Simulation summary

crystal, symmetry, method, remark, formation energy [eV per atom]
MnCo4Ni, P2/m, N12, doubtful: it includes the strain energy of another functional's geometry, 0.07
SrTl2P2, P63/mmc, DFT (PBEsol), -, -0.37
La2AsTe, Cmme, r2SCAN meta-GGA, -, -1.88
Ta2CrWN2, P21/m, SevenNet-0 (machine-learned potential), -, -0.77
BaSF, C2/m, DFT-LDA, -, -3.05
Li2MgCl2Br2, Cmmm, HSE06 hybrid DFT, -, -1.82
Cd2MgSe3, Immm, WC, doubtful: it includes the strain energy of another functional's geometry, -0.80
Sn2VSe4Te2, P3m1, rev-vdW-DF2, doubtful: it relaxed to a cell whose proportions differ from the given one's by over 8%, -0.17